TaNi6Cu5(001) slab [No. 10], film 12.2 angstroms in thickness by HSEsol (remark: doubtful: it includes the strain energy of another functional's geometry) → surface formation energy 1.8 J/m2
LiCN4H2O, 2D slab by HSE06 → length of lattice vector a 3.505 angstrom, cell parameter along the b axis 7.281 angstrom, vertical distance between the top and bottom atoms 6.888 angstrom
TiCo4Al3 [I4/mmm] by r2SCAN → length of lattice vector a 4.044 angstrom, c 11.48 angstrom
FeCo4(10-10) slab [No. 164], film 8.5 angstroms in thickness by HSE06 → net magnetic moment μ 2.1 μB/atom
Li2YO6I(11-20) slab [No. 148], film 7.7 angstroms in thickness by HISS → IP 7.9 eV
MgCoO3(0001) slab [No. 148], film 13.5 angstroms in thickness by r2SCAN → surface formation energy 1.1 J/m2
Cu2SnTe3 [No. 44], lead dopant on a copper site, 1/10 substitution by LDA → density of states within about 0.4 eV of the Fermi energy 0.304 states/eV per atom
TaRuFeAl(110) slab [No. 216], film 12.7 angstroms in thickness by r2SCAN → average nearest-neighbour interatomic distance 2.550 angstrom, film thickness (nucleus to nucleus) 10.86 angstrom, minimum nearest-neighbour distance 2.453 angstrom